[HSEsol] CrF₅ (Pbcm): computed E_LUMO − E_HOMO = 2.853 eV, maximum site-projected spin moment = 0.900 μ_B
[r2SCAN+rVV10] AgInSe2 (R-3m), Mn substituting for Ag, 25% Mn (remark: doubtful: the moment doesn't fit the electron count, so bands are partly filled on this k-mesh): computed E_LUMO − E_HOMO = 0.000 eV
[PBEsol] Ga₄Al₃P₃Sb₄ (Cm), Ge_P defect (site 1 of 3), 1 in 9: computed E_LUMO − E_HOMO = 0.000 eV
[HSE06] Hg₄Zn₂Se₃Te₃ (Pm): computed E_LUMO − E_HOMO = 0.054 eV
[r²SCAN] Al₅NAs₄ (Cm), Vac_Al⁰ defect (site 1 of 5), 30-atom cell: computed E_LUMO − E_HOMO = 0.000 eV
[HSE06] CdZnIn4O8 (R3m), neutral In vacancy (6-fold site), 28-atom cell: computed E_LUMO − E_HOMO = 0.298 eV, total spin moment m_s of the cell = 3 μ_B, maximum site-projected spin moment = 0.833 μ_B
[LDA] Ga₃PSb₂ (R3), Vac_Sb⁰ defect (site 2 of 2), 24-atom cell: computed E_LUMO − E_HOMO = 0.000 eV
[DD-r2SCANH] AgAlS₂ (P3m1), Sb_Ag defect, 1 in 9: computed E_LUMO − E_HOMO = 1.030 eV, total spin moment m_s of the cell = 2 μ_B, maximum site-projected spin moment = 0.429 μ_B
[PBEsol] In5Al2Sb7 (P1), neutral In vacancy (site 3 of 3), 42-atom cell: computed E_LUMO − E_HOMO = 0.000 eV
[r2SCAN-L] WSnS₄ (P3̄m1), Vac_Sn⁰ defect, 48-atom cell: computed E_LUMO − E_HOMO = 0.000 eV
[PBEsol+D3(BJ)] pyrite-type GeN₂ (Pa3̄), As_Ge defect, 1 in 8: computed E_LUMO − E_HOMO = 0.000 eV
[LC-ωPBE] TlGeVCl₆ (P312), Va_Cl⁰ defect, 27-atom cell: computed E_LUMO − E_HOMO = 5.832 eV, total spin moment m_s of the cell = 7 μ_B, maximum site-projected spin moment = 2.578 μ_B
[N12] Ge₂₃Se (P1), far pair: computed E_LUMO − E_HOMO = 0.000 eV
[HSE06] delafossite AgInO2 (R-3m), Al substituting for Ag, 1 in 16 (remark: doubtful): computed E_LUMO − E_HOMO = 0.220 eV
[evGW0@r2SCAN] NaSrLaF₆ (P3), O_F defect (next to 8 F, 1 La, 1 Na and 2 Sr), 5.56% O: computed E_LUMO − E_HOMO = 6.059 eV
[PBEsol] YScN₂ (Pmm2), Si_N defect (site 6 of 8), 1 in 16: computed E_LUMO − E_HOMO = 0.000 eV